First-principles data

Within HSE12, the (11-20) surface of Ni2Au3CuSn6 in No. 162 (d_slab = 3.6 Å) (remark: doubtful: it includes the strain energy of another functional's geometry) is found to have a surface energy of 0.76 J/m2.
The (100) surface of In2GaPSb2 in I-4m2 (6.6 Å film) was studied in DFT-HSE06 (remark: doubtful: it includes the strain energy of another functional's geometry), where its surface energy equals 0.54 J/m2.
Within rev-vdW-DF2, the (100) surface of InGaPSb in No. 25 (d_slab = 18.9 Å) (remark: doubtful: it includes the strain energy of another functional's geometry) is found to have a surface energy of 0.41 J/m2.
When CeO2 (Fm-3m) is measured, the mean surface energy is 0.86 J/m² (surface enthalpy, hydrated surface, averaged over facets, calorimetry on nanoparticles). Within r2SCAN+SOC, the (111) surface of ceria (CeO2) in Fm-3m (12.5 Å film) is found to have a surface energy of 0.86 J/m2.